Calculated properties

compound  space group  system  method  remark  result
orthorhombic La2ThSiTe3  P212121, no. 19  -  r²SCAN+rVV10  -  shear modulus 36 GPa; E 91 GPa
monoclinic RbSb  P21/c, no. 14  -  a fit to the RPA's screening (on r²SCAN's bands)  -  inverse screening radius 1.05 Å⁻¹
monoclinic HfAs2O7 (hafnium pyroarsenate)  P21/c, no. 14  -  r²SCAN  -  formation energy -2.1 eV/atom
triclinic TlCaPb2SnV3O12  P-1, no. 2  (011) surface plane  r²SCAN  -  specific surface energy 0.3 J m-2
orthorhombic BeB2ON2  Cmc21, no. 36  -  r²SCAN  -  formation energy -1.7 eV/atom
orthorhombic LaNiGa2  Cmcm, no. 63  (100) surface plane, no spin  r²SCAN  -  workfunction 3.5 eV
orthorhombic lanthanum iron oxide  Pnma, no. 62  (001) surface plane  r²SCAN+U  -  specific surface energy 1.3 J m-2
triclinic NaGdCuGe24Si32P5  P1, no. 1  -  r²SCAN  -  formation energy 0.0 eV/atom
tetragonal TlSe2  I4/mcm, no. 140  -  r²SCAN+rVV10  -  net spin moment 0.0 μB/atom
Tm3AlO6  Cmc21  (221) surface  r²SCAN  may be polar  specific surface energy 1.4 J m-2
Zn2VF6  P42/mnm  -  r²SCAN+U  -  shear modulus 36 GPa; E 97 GPa
triclinic PbNd3Sb4Se4S8  P1, no. 1  -  r²SCAN+rVV10  4f levels left out  calculated energy gap 0.0 eV
Ti4GeN2  Cmcm  (131) surface  r²SCAN  -  specific surface energy 1.9 J m-2
V10FeAl  P-3m1  element: Al  r²SCAN  -  specific surface energy of the easiest face in its most favourable termination 2.38 J m-2
cubic ordered Zr0.25Ti0.75N  Pm-3m, no. 221  -  r²SCAN  -  shear modulus 183 GPa; E 452 GPa
orthorhombic Pd5Au4Al  Cmmm, no. 65  -  GGA-PBEsol  -  volume per atom 15 Å^3/atom